Simulation summary

Task: estimate the PET-OMAD-S+D3(BJ) (machine-learned potential) result for CaMgPCl (space group R-3m).
Answer: isotropic shear modulus μ (Hill approximation) 24.66 GPa, Hill Young's modulus EH 61.41 GPa, elastic constant C11 95.11 GPa, elastic constant C12 38.86 GPa, elastic constant C13 26.86 GPa and elastic constant C33 36.39 GPa

Task: estimate the SevenNet-0 (machine-learned potential) result for WTiN (space group C2/m) (remark: doubtful: the cell is unstable against strain in DFT).
Answer: isotropic shear modulus μ (Hill approximation) 83.75 GPa, Hill Young's modulus EH 228.8 GPa, ν_VRH 0.366, polycrystalline longitudinal elastic wave velocity vl 5.962 km/s, transverse acoustic velocity vT in polycrystalline form 2.741 km/s and Debye temperature from elastic constants 399.4 K